Computed values

[PBEsol on r2SCAN geometries] MoP (space group P-6m2), Ag on P's site, rich limits set by the pure elements or spontaneous vacancies, ignoring other compounds (remark: not checked against measurements): dissolution energy of Ag from bulk Ag (Mo-rich) = 2.50 eV, dissolution energy of Ag from bulk Ag (P-rich) = 4.03 eV
[PBEsol on r2SCAN geometries] ZrB₂ (zirconium boride) (space group P6/mmm, hexagonal), iron substitutional on boron (Fe_B) (remark: not checked against measurements; may not be converged with the cell's size): defect formation energy of dissolved Fe, chemical potentials fixed by bulk Fe and bulk B = 4.02 eV
[PBEsol on r2SCAN geometries] extra Ir atom in organosilicate glass (SiCOH) with one methyl group to each Si, net charge -1, Fermi energy at midgap, cell average over ground-state sites (remark: not checked against measurements; the glass is a bond-switching model): heat of solution relative to bulk Ir = 4.69 eV, solution energy with a gas-phase Ir atom as reference = -3.68 eV
[RPBE on r2SCAN geometries] TaN (space group P-62m), Na on Ta's site, the lowest of the inequivalent sites, rich limits set by the pure elements or spontaneous vacancies, ignoring other compounds (remark: not checked against measurements; may not be converged with the cell's size): dissolution energy of Na from bulk Na (Ta-rich) = 1.89 eV, dissolution energy of Na from bulk Na (N-rich) = -0.07 eV
[RPBE on r2SCAN geometries] Ta₄N₅ (space group I4/m, tetragonal), gallium substitutional on tantalum (Ga_Ta) (remark: not checked against measurements): defect formation energy of dissolved Ga, chemical potentials fixed by bulk Ga and bulk Ta = 3.07 eV
[HSE06 on r2SCAN geometries] Ti dissolved interstitially in amorphous silicon nitride SiN:H with 20% H, net charge +4, Fermi energy at midgap, cell average over ground-state sites (remark: not checked against measurements; the glass is a bond-switching model): solution energy with a gas-phase Ti atom as reference = 0.31 eV
[PBEsol on rescaled r2SCAN geometries] Nb₄N₃ (space group I4/mmm, tetragonal), O bound to the Nb vacancy, the lowest of the inequivalent Nb sites, O next to 5 Nb, host N displaced off the lattice sites, including the vacancy's formation, O taken from H2O with release of H2, removed Nb referred to the pure element (remark: not checked against measurements): solution energy E_sol excluding zero-point energy = 0.62 eV, ΔE_sol (with r2SCAN ZPE correction) = 0.39 eV
[PBEsol on r2SCAN geometries] Ta₄N₃ (space group I4/mmm, tetragonal), rhodium interstitial (Rhᵢ), vacancy-ordered B1 superstructure (remark: not checked against measurements): dissolution energy of Rh, referenced to bulk Rh = 4.54 eV
[PBEsol on rescaled r2SCAN geometries] Ni₃Si (trinickel silicide) (space group Pm-3m, cubic), S bound to the Ni vacancy, S coordinated by 11 Ni and 1 Si, one Si displaced from its site onto the Ni sublattice, vacancy formation energy included, S from H₂S with H₂ as by-product, removed Ni referenced to elemental Ni (remark: not checked against measurements): solution energy E_sol excluding zero-point energy = 2.17 eV, ΔE_sol (with r2SCAN ZPE correction) = 2.07 eV
[HSE06 on r2SCAN geometries] an extra Sn atom in silicon-rich hydrogenated amorphous silicon nitride (SiN:H) with 13% H, charge +2, Fermi level at mid-gap, mean over cells' lowest sites (remark: not checked against measurements; the glass is a bond-switching model): solution energy with a gas-phase Sn atom as reference = 0.05 eV
[r2SCAN meta-GGA] interstitial Co in amorphous Al₃O₃N, net charge +1, Fermi energy at midgap, cell average over ground-state sites (remark: not checked against measurements; a learned potential made the glass): heat of solution relative to bulk Co = 1.63 eV, solution energy with a gas-phase Co atom as reference = -3.00 eV
[optB86b-vdW on r2SCAN geometries] PtAl2 (space group Fm-3m), Mg on Pt's site, rich limits set by the pure elements or spontaneous vacancies, ignoring other compounds (remark: not checked against measurements): dissolution energy of Mg from bulk Mg (Pt-rich) = 3.87 eV, dissolution energy of Mg from bulk Mg (Al-rich) = 1.21 eV
[RPBE on rescaled r2SCAN geometries] Nb₂N (niobium subnitride) (space group P-31m, trigonal), C bound to the N vacancy, most stable of the inequivalent N sites, C next to 6 Nb, N vacancy formation counted, C source CH₄ → H₂, removed N referenced to pure N (remark: not checked against measurements): solution energy E_sol excluding zero-point energy = 2.02 eV, ΔE_sol (with r2SCAN ZPE correction) = 1.48 eV
[optB86b-vdW on r2SCAN geometries] TiSi (titanium monosilicide) (space group Pnma, orthorhombic), cobalt substitutional on titanium (Co_Ti), chemical potentials bounded by the elemental phases or spontaneous vacancy formation, competing compounds not considered (remark: not checked against measurements): dissolution energy of Co from bulk Co (Ti-rich) = 2.30 eV, dissolution energy of Co from bulk Co (Si-rich) = 0.76 eV
[r2SCAN+rVV10 on rescaled r2SCAN geometries] Ni₂Si (dinickel silicide) (space group Pnma, orthorhombic), Br bound to the Ni vacancy, site: lowest of inequivalent Ni sites, Br neighbours 9 Ni, 1 Si, one Si relocated to a site of Ni, incl. vacancy formation, Br ref. Br₂ gas, removed Ni ref. pure element (remark: not checked against measurements): solution energy E_sol excluding zero-point energy = 5.62 eV, ΔE_sol (with r2SCAN ZPE correction) = 5.64 eV
[RPBE on rescaled r2SCAN geometries] NiSi (space group Pnma), C trapped at a vacancy of Si, C next to 5 Ni, including the vacancy's formation, C taken from CH4 with release of H2, removed Si referred to the pure element (remark: not checked against measurements): solution energy E_sol excluding zero-point energy = 4.70 eV, ΔE_sol (with r2SCAN ZPE correction) = 4.13 eV